Calculated properties

r2SCAN run on Cl at the Σ7 (321)[-111] symmetric tilt grain boundary in fcc Cu, one solute atom per 0.96 nm² (remark: not checked against measurements) finished: free-surface segregation energy from a substitutional site in bulk Cu (negative if bound) (solute at its most stable site on either fracture surface) = -4.08 eV
ωB97M-V//ωB97X-D3(BJ) run on the gas-phase reaction Al(CH3CH(CH3)O)(CH3)2 + Si(O)(OSiH3)3 → Al(CH3CH(CH2)O)(CH3)2 + Si(OH)(OSiH3)3, second reactant: a molecular model of a non-bridging oxygen, which is an Si-O radical; surface modeled: silica (remark: not checked against measurements; the pair has a much lower bound form, so the molecule may stay on the site instead) finished: reaction enthalpy at 298 K = -78.8 kJ/mol, Gibbs energy of reaction at 100 °C and 1 bar = -75.9 kJ/mol, Gibbs energy of reaction at 200 °C and 1 bar = -75.9 kJ/mol, Gibbs energy of reaction at 300 °C and 1 bar = -76.4 kJ/mol, Gibbs energy of reaction at 400 °C and 1 bar = -77.0 kJ/mol
HSE06 run on A-type La2O3, Re_La (remark: spin-orbit coupling matters here, and is left out; less sure for a partly filled d or f shell; r2SCAN misplaces the host's 4f levels; the host's gap may be too narrow) finished: transition level above valence band (0/-1) = 3.43 eV, transition level below conduction band (0/-1) = 1.84 eV, transition level above valence band (-1/-2) = 4.63 eV, transition level below conduction band (-1/-2) = 0.65 eV, transition level above valence band (-2/-4) = 4.74 eV, transition level below conduction band (-2/-4) = 0.54 eV
RPBE//PBE0-D3(BJ) run on gas-phase reaction AlH(CH3)Br → AlHBr + CH3 (remark: not checked against measurements) finished: reaction enthalpy at 298 K = 304.6 kJ/mol
RPBE//rev-vdW-DF2 run on HfBr3 adsorbed on Hf/N-terminated HfN(100) (remark: the same calculation in rev-vdW-DF2 missed its lab check on binding energies) finished: harmonic free energy of adsorption at 10 Pa (200 °C) = -1.20 eV, harmonic free energy of adsorption at 10 Pa (300 °C) = -0.91 eV, harmonic free energy of adsorption at 10 Pa (400 °C) = -0.63 eV
r²SCAN+rVV10 run on free-standing TiO2(100) thin film (rutile, P42/mnm, 2 cation layers), zero adsorbate coverage (remark: not checked against measurements; the film left that phase as it relaxed, and what it became depends on the search; the k-mesh can miss a band edge) finished: ionisation energy (mean of both faces) = 9.06 eV, electron affinity (mean of both faces) = 5.09 eV, computed band gap (counting any surface states) = 4.0 eV
ωB97M-V/SMD//B3LYP-D4 run on aqueous etching reaction in which HF acts with HCl to split the Si–N bond of SiF3-N(SiH3)2 (a model cluster for Si3N4), microsolvated by 3 additional H2O, c(preassociated etchant) = 1 mol/L, associative path (remark: this method missed its lab check; ωB97M-V's Si-N barriers are far below those from measured etch rates) finished: gas-phase electronic part of the Gibbs energy barrier at 25 °C = -26.2 kJ/mol, continuum solvation part of the Gibbs energy barrier at 25 °C = -3.8 kJ/mol, zero-point part of the Gibbs energy barrier at 25 °C = 14.2 kJ/mol, thermal enthalpy part of the Gibbs energy barrier at 25 °C = 0.5 kJ/mol, entropic (-TΔS) part of the Gibbs energy barrier at 25 °C = 55.5 kJ/mol
transition-state theory on ωB97M(2)//PBE0-D3(BJ) run on gas-phase reaction CrO2Cl2 + H2O → CrO2Cl(OH) + HCl (remark: not checked against measurements; the barrier from the reactants' complex may be much higher) finished: log10 of the rate per molecule in s⁻¹ under 100 Pa of the co-reactant (200 °C) = -5.5, log10 of the rate per molecule in s⁻¹ under 100 Pa of the co-reactant (300 °C) = -4.0, log10 of the rate per molecule in s⁻¹ under 100 Pa of the co-reactant (400 °C) = -3.0
transition-state theory on optB88-vdW//r²SCAN+rVV10 run on bare (0001) face of ruthenium, HfCl4 adsorbed on a full inhibitor layer of pivalic acid (bound by tBuCOOH → C5H9O2* + ½ H2; 3.8 per nm²), 1.57 nm² supercell (remark: not checked against measurements; with estimated vibrations) finished: Arrhenius activation energy of molecular desorption (250 °C) = 0.57 eV, log10 of the rate constant of molecular desorption in s⁻¹ (150 °C) = 9.7, log10 of the rate constant of molecular desorption in s⁻¹ (250 °C) = 11.0, log10 of the rate constant of molecular desorption in s⁻¹ (350 °C) = 11.9
ωB97X-D3(BJ) run on gas-phase protolysis Pt(MeCp)(CH3)3 + HCl → Pt(MeCp)(CH3)2Cl + CH4 finished: Pt-Cl distance (new bond in the first product) = 2.32 Å, Pt-Cl Mayer bond order (new bond in the first product) = 0.79, Hirshfeld charge on the Pt in the first product = 0.49 e, H-C distance (new bond in the second product) = 1.10 Å, H-C Mayer bond order (new bond in the second product) = 1.00
r²SCAN on HSE06 geometries run on low quartz (SiO2), (Ge_Si–O_i) defect complex, charge -1, spin 1/2, about C1 symmetry, nucleus: Si with 5 O at 1.64 to 1.79 Å, 1.7 Å from the atom with the most spin (remark: the isotropic part lacks core polarization) finished: isotropic ²⁹Si hyperfine coupling a = 43.4 MHz, axial ²⁹Si hyperfine coupling b (A∥ = a + 2b) = -1.39 MHz
r²SCAN+rVV10//rev-vdW-DF2 run on surface reaction HCl* + O* → OH* + Cl* on the Co(0001) surface (remark: the same calculation in rev-vdW-DF2 missed its lab check; the path may rise further; only an estimate, as no saddle converged) finished: activation barrier from the separately adsorbed reactants = 0.06 eV
r²SCAN+rVV10 run on bare W(110), reaction Hf(NMe2)4 → C8H23HfN4* + H* (by C-H scission; Hf(NMe2)4 = tetrakis(dimethylamido)hafnium) at a full inhibitor layer of benzaldehyde (bound by benzaldehyde → C7H5O* + ½ H2; 2.0 per nm²), 1.48 nm² cell finished: Bader charge of the reacting W atom at the transition state = 0.41 e, Bader charge of the reacting C atom at the transition state = 0.56 e, Bader charge of the reacting H atom at the transition state = -0.21 e
r2SCAN run on monoclinic ZrO2 in P21/c, As on Zr's site, charge +1, atom: Zr with 7 O at 2.04 to 2.32 Å, 3.9 Å from the defect finished: Bader charge of Zr (ground state) = 2.67 e, change in the Bader charge of Zr (from the perfect crystal) = 0.01 e
LAK + Boltzmann transport with a constant mean free path run on D024 ZrPd3 in P63/mmc, No. 194, r2SCAN-relaxed structure (remark: not checked against measurements) finished: transverse orbital magnetoresistance Δρ/ρ (averaged over three axes, with field times mean free path at 100 T nm) = 0.78 %, transverse orbital magnetoresistance Δρ/ρ (averaged over three axes, with field times mean free path at 1000 T nm) = 30 %, longitudinal orbital magnetoresistance Δρ/ρ (averaged over three axes, with field times mean free path at 100 T nm) = 0.16 %, longitudinal orbital magnetoresistance Δρ/ρ (averaged over three axes, with field times mean free path at 1000 T nm) = 4.9 %
HSE06-D3(BJ)//r²SCAN+rVV10 run on otherwise H-covered Si(001)-2×1, with its top two layers of Ge, reaction Cl* + H* → HCl(g) (recombinative desorption; both atoms leave one Ge atom) with both atoms from the first of two neighbouring top atoms that aren't dimerised (GeH-Cl and GeH-H), 2.36 nm² surface cell (remark: r2SCAN+rVV10 missed its lab check on barriers) finished: activation barrier = 1.94 eV, reverse barrier (from the adsorbed products) = 0.77 eV
harmonic transition-state theory on optB88-vdW//rev-vdW-DF2 run on *SiF3CH3 → *CH3 + *SiF3 on the Si-terminated (10-12) facet of TaSi2 (remark: the same calculation in rev-vdW-DF2 missed its lab check on barriers) finished: log10 of the forward rate constant in s⁻¹ (200 °C) = -7.4, log10 of the forward rate constant in s⁻¹ (300 °C) = -4.2, log10 of the forward rate constant in s⁻¹ (400 °C) = -1.9, log10 of the backward rate constant in s⁻¹ (300 °C, per site at unit coverages) = -4.6, log10 of the reaction probability per collision from the gas (300 °C) = -16.4
HSE06-D3(BJ)//r²SCAN+rVV10 run on amorphous Si3N4, surface groups: 4.3 NH2/nm² + 4.3 NH/nm², reaction hexyne → C6H10* (in which the surface's Si-N bond parts; hexyne = 3-hexyne), 1.16 nm² supercell (remark: not checked against measurements; its edge-sharing tetrahedra may be unusually reactive; one patch of a glass that a learned potential made; the reference surface relaxed to a lower form; the slab has a lower form; the surface rearranged as it relaxed) finished: reaction energy (from the separated reactants to the adsorbed products, with the surface annealed) = -1.89 eV
optB88-vdW//rev-vdW-DF2 run on CH3N(C)CH2CN(CH2)CH3* → CH3N(C)CH2CN(CH)CH3* + H* on Ni(111) (remark: the same calculation in rev-vdW-DF2 missed its lab check) finished: activation barrier from the adsorbed reactant = 0.67 eV
ωB97X-D3(BJ) run on gaseous Ir(CO)4⁻, singlet, anion of: tetracarbonyliridium finished: Ir-C distance (center to ligand) = 1.908 Å, smallest C-Ir-C angle = 109 degrees, largest C-Ir-C angle = 110 degrees
HSE06-D3(BJ)//r²SCAN+rVV10 run on a-HfO2 (6.7 OH/nm²), bis(ethylcyclopentadienyl)ruthenium adsorbed on a full inhibitor layer of (dimethylamino)trimethylsilane (bound by SiMe3(NMe2) + H* → SiC3H9* + C2H7N; 2.5 per nm²), 1.19 nm² supercell (remark: not checked against measurements; one patch of a glass that a learned potential made) finished: molecular adsorption energy (negative if bound) = -1.01 eV
transition-state theory on r²SCAN+rVV10 (no better than guessing on published processes) run on bare Mo(110) versus dried amorphous SiO2, with strained, exposed Si and 1.4 free OH per nm², initial uptake of MoO2Cl2 after the inhibitor (dimethylamino)trimethylsilane (100 Pa; a full layer wherever it stays), precursor pressure of 10 Pa (remark: this method missed its lab check on sticking probabilities; first steps on ideal surfaces, not a film's selectivity; one patch of a glass that a learned potential made; the slab has a lower form; this approach missed its lab check on selectivity; uptake on Mo(110) may be too high) finished: log10 of the uptake rate on Mo(110) over that on dried SiO2 (250 °C) = 4.6
HSE06 run on anosovite-type Ta3N5, Hf_Ta, substitutional on Wyckoff letter c (multiplicity 4), nitrogen coordination number 6, mean neighbour distance 2.08 Å (remark: spin-orbit coupling matters here, and is left out; less sure for a partly filled d or f shell) finished: transition level above valence band (+3/-1) = 0.76 eV, transition level below conduction band (+3/-1) = 1.51 eV
r²SCAN+rVV10 run on 5-atom rhodium cluster on the bare (001) face of β-Mo2N, best structure from the search, no reaction with the substrate (remark: this method missed its lab check; the slab's magnetism may be an artefact) finished: binding energy per atom against isolated adatoms (positive if bound) = 0.09 eV, energy to detach one atom as an isolated adatom = 0.32 eV, energy per atom relative to the bulk metal = 0.56 eV, binding energy per atom against free atoms (positive if bound) = 5.23 eV
r²SCAN on r²SCAN+rVV10 geometries run on clean α-Al2O3(0001) surface, Cl atom (bonded to Al of the surface) of reacted SiMeCl3 (split into CH3Cl2Si (on Al and O) and Cl (on Al)), θ = 0.73 nm⁻² (remark: other products may be lower) finished: Bader charge of Cl (ground state) = -0.83 e, Bader charge of Cl (with the core hole, counting its charge) = 0.02 e, adsorbate's gain of Bader electrons with the core hole (which overstates the charge transfer) = 0.13
rev-vdW-DF2 run on CHCHCHCC adsorbed on Si-terminated NbSi2(10-12) (remark: this method missed its lab check) finished: formation energy (against CH4(g) and H2(g)) = 5.01 eV
DD-PBE0 on r²SCAN geometries run on Y_i in amorphous SiO2, charge state +3, EF at midgap, averaged over the lowest-energy site of each cell (remark: not checked against measurements; a learned potential made the glass) finished: solution energy (against a free Y atom) = -4.99 eV
r2SCAN run on LiNbO3 in R3c, LiNbO3-type structure, in hydrostatic tension finished: strain energy (at 0.8% mean linear strain) = 1.8 meV/atom, strain energy (at 2% mean linear strain) = 11.5 meV/atom, strain energy (at 4% mean linear strain) = 42.7 meV/atom
HSE06 on r²SCAN geometries run on low-density a-InGaZnO4 model with ρ = 4.75 g·cm⁻³, H atom (neighbours Ga at 1.56 Å (which has 3 O); nearest O at 2.65 and 2.67 Å) at an O vacancy holding two H (charge 0; as two H on metals; the missing O was bonded to 1 Ga and 2 Zn; nearest metals Ga at 1.8 Å, Zn at 2.0 Å, Zn at 2.8 Å, In at 2.9 Å and Ga at 3.7 Å) (remark: such values missed their lab check, which had only other elements; a learned potential made the glass) finished: quadrupole coupling C_Q of ²H = 0.074 MHz, field-gradient asymmetry η = 0.02
rev-vdW-DF2 run on NH3 adlayer on the Al-terminated γ-TiAl(110) surface, surface cell area 1.37 nm² (remark: not checked against measurements) finished: mean adsorption energy per adsorbate (negative if bound) (0.7 per nm²) = -0.88 eV, mean adsorption energy per adsorbate (negative if bound) (2.9 per nm²) = -0.73 eV, mean adsorption energy per adsorbate (negative if bound) (4.4 per nm²) = -0.61 eV, mean adsorption energy per adsorbate (negative if bound) (5.8 per nm²) = -0.52 eV
transition-state theory on rev-vdW-DF2//r²SCAN+rVV10 (no better than guessing on published processes) run on bare Cu(111) versus amorphous SiO2 with 4.1 OH per nm², initial uptake of (cyclopentadienyl)tris(dimethylamido)hafnium after the inhibitor 2,2,6,6-tetramethyl-3,5-heptanedione (enol) (100 Pa; a full layer wherever it stays), precursor at 10 Pa (remark: this method missed its lab check on sticking probabilities; first steps on ideal surfaces, not a film's selectivity; one patch of a glass that a learned potential made; the slab has a lower form; this approach missed its lab check on selectivity; uptake on Cu(111) is rough; uptake on SiO2 may be too low) finished: log10 of the uptake rate on Cu(111) over that on SiO2 (150 °C) = -1.6, log10 of the uptake rate on Cu(111) over that on SiO2 (250 °C) = -2.5, log10 of the uptake rate on Cu(111) over that on SiO2 (350 °C) = -3.1
ωB97M-V/C-PCM//B3LYP-D4 run on B–F bond cleavage in [B(OH)F2–F]⁻ via acid hydrolysis with aqueous H3O⁺, 1 M etchant, +3 explicit H2O, dissociative route (remark: this method missed its lab check; the change with temperature is unreliable; rough, as its top isn't a saddle) finished: log10 of the Eyring rate per bond in s⁻¹ (80 °C, 1 mol/L of etchant) = 2.7, log10 of the Eyring rate per bond in s⁻¹ (160 °C, 1 mol/L of etchant) = 2.9